## Nb₂Te₃Se [P6̄m2]
r²SCAN+rVV10 results
selenium electric field gradient (Vzz): -8.00 ×10²¹ V/m²
asymmetry parameter η of the Se EFG tensor: 0.00

## RbTlPSe4 [P21/m]
r²SCAN+rVV10 results
mean Bader basin volume V_Bader of Rb: 25.8 Å^3
mean Bader basin volume V_Bader of Tl: 32.3 Å^3
mean Bader basin volume V_Bader of P: 15.0 Å^3
mean Bader basin volume V_Bader of Se: 33.9 Å^3

## NaAcS₂ [I4₁/amd]
HSE06 results
theoretical smallest direct band-gap energy Eg,dir: 3.68 eV
theoretical band-gap energy (incl. SOC): 3.49 eV
theoretical smallest same-k valence-to-conduction gap with SOC: 3.53 eV

## strontium fluorotitanate [R3̄]
r2SCAN results
formation energy: -3.91 eV/atom

## C4H4Ag2O4S [P21/c]
r²SCAN+rVV10 results
mean Bader basin volume V_Bader of Ag: 19.4 Å^3
mean Bader basin volume V_Bader of H: 5.2 Å^3
mean Bader basin volume V_Bader of C: 6.7 Å^3
mean Bader basin volume V_Bader of O: 14.2 Å^3
mean Bader basin volume V_Bader of S: 18.0 Å^3

## La3In3AlGe2 [P-62m]
r2SCAN results
wavelength of the reflectance dip: 630 nm
reflectance R(λ_dip): 52 %

## Ti6Be23 [Fm-3m]
r2SCAN results
plasma energy: 2.60 eV
rms Fermi velocity ⟨v_F²⟩^(1/2): 2.91 ×10⁵ m/s
ρ0λ product: 24.9 ×10⁻¹⁶ Ω m²
spin polarization of the current: 2 %

## Cr₃IrN [Pm3̄m]
r2SCAN results
unscreened intraband plasma energy: 4.78 eV
energy of the lowest plasmon mode: 11.63 eV
solar absorptivity of the opaque material: 39 %
visible transmittance T_vis at a film thickness of 10 nm: 16 %
average interband contribution to Im(ε) in the 800–2500 nm range: 41

## Ca₃Pd₄Si₂ [C2/m]
r2SCAN results
average Ca Bader charge: 1.40 e
average Pd Bader charge: -1.03 e
average Si Bader charge: -0.04 e

## Ta₂Be₃Al [P6₃/mmc]
r2SCAN results
minimum Be–Be interatomic distance: 2.19 angstrom
shortest Be–Al distance: 2.42 angstrom
shortest Ta–Be distance: 2.73 angstrom

## Ba₂PbO₃ [P1̄]
r2SCAN results
theoretical Eg: 3.00 eV

## K₂WBr₂Cl₄ [I4/m]
r²SCAN+U+rVV10 results
VB1–VB2 splitting in the spin channel of the VBM: 0.00 eV

## Rb2NaScI6 [Fm-3m]
r²SCAN+rVV10 results
formation energy: -1.53 eV/atom

## Ta5Cu [C2/m]
r2SCAN results
400–700 nm absorption cross section per volume of a sphere in water in the small-particle limit: 14 μm²/μm³
700–1350 nm absorption cross section per volume of a sphere in water in the small-particle limit: 3.7 μm²/μm³

## Zr₄IrZn [I422]
r2SCAN results
magnitude of e²qQ/h at the Zn site: 0.189 MHz
highest nuclear quadrupole resonance frequency of zinc: 0.057 MHz

## Sn₃Se₂S₂ [C2/m]
r²SCAN+rVV10 results
effective hole mass along a direction tilted 9° from the c axis: 0.33 m_e
b-axis hole effective mass: 0.48 m_e
mh* (9° from a*): 2.3 m_e

## Mg2Ag3Zn [Cmmm]
r2SCAN results
absorptive part of the interband relative permittivity at 3 eV: 7.2
absorptive part of the interband relative permittivity at 5 eV: 2.3

## LaNiGa₃ [I4̄m2]
r2SCAN results
electron occupation of the 4s subshell per gallium atom: 1.0
Ga 4s-band center vs. EF (occupied states): -6.94 eV
electron occupation of the 4p subshell per gallium atom: 2.2
Ga 4p-band center vs. EF (occupied states): -3.16 eV

## YPd₂Cu₃ [P6/mmm]
r2SCAN results
Y 4d contribution to N(EF) in states per eV per Y atom: 0.46
Pd 4d contribution to N(EF) in states per eV per Pd atom: 0.11
Cu 3d contribution to N(EF) in states per eV per Cu atom: 0.096

## Sr₃RhAmO₆ [R3̄c]
HSE06 results
theoretical smallest direct band-gap energy Eg,dir: 3.21 eV

## Cu₆AuZn₅ [Immm]
r2SCAN results
theoretical band-gap energy (incl. SOC): 0.00 eV

## Pr₂Pd₂Pb [P4/mbm]
r2SCAN results
shear modulus of elasticity: 28.9 GPa
Young's modulus (Y): 77.3 GPa
Poisson ratio: 0.34
ρ: 9.45 g/cm³
inverse volume compressibility: 80.4 GPa
universal elastic anisotropy index: 0.19

## (NH₄)₂VO(P₂O₇) [P4bm]
r²SCAN+U+rVV10 results
electron mass m* in the basal (ab) plane: 19 m_e

## Pd₃CuSb₈ [R3̄]
r2SCAN results
unscreened intraband plasma energy: 3.37 eV
energy of the lowest plasmon mode: 15.91 eV
plasmonic quality factor −ε1/ε2 at 633 nm: 0.05
solar absorptivity of the opaque material: 36 %
visible transmittance T_vis at a film thickness of 10 nm: 13 %
spectral width of the indefinite-permittivity range: 0.00 eV